Calculated properties

Formula; System; Method; Remark; Result
In-Ga-Zn oxide (amorphous, 1:1:4 metal atomic ratio); O atom (bonded to 1 In, 2 Ga and 1 Zn at 1.91 to 2.31 Å), pristine, quenched model 2; r2SCAN; "such values missed their lab check; a learned potential made the glass"; "¹⁷O NMR quadrupolar coupling parameter C_Q -2.70 MHz; quadrupole asymmetry parameter η 0.80"
amorphous-phase InGaZnO4; "O atom (bonded to 1 In, 1 Ga and 1 Zn; 3.10 Å from the defect) at interstitial H (charge -1; as H on metal; nearest metals In at 1.8 Å, In at 1.9 Å, Ga at 3.1 Å, Ga at 3.2 Å and Zn at 3.4 Å)"; HSE06 on r2SCAN geometries; "such values missed their lab check; a learned potential made the glass; usually not the lowest form at this charge; includes a lasting rearrangement of the glass; the sign means little, as η is near 1"; ¹⁷O NMR quadrupolar coupling parameter C_Q 5.43 MHz
Ta6 cluster on W(110); lowest-energy structure lying parallel to the surface; r2SCAN+rVV10; -; "d_min(Ta-Ta) in the cluster 2.71 Å; min. distance to a surface tungsten atom 2.57 Å; cluster net charge from Bader analysis 1.15 e; net spin magnetisation of the cluster by Hirshfeld partitioning 1.6 Bohr magnetons; energy to detach the cluster from the support with its shape held frozen (positive if bound) 28.38 eV"
a-Al2O3/a-SiO2 interface with a nearby oxygen vacancy; d = 1.7 Å from interface 1 into a-SiO2, local coordination 2 × Si, EF = EV (a-Al2O3), μ ref. O2 molecule; r2SCAN; "one site in one model; not converged with the cell's size; not checked against measurements"; E_f (q = +2) 1.51 eV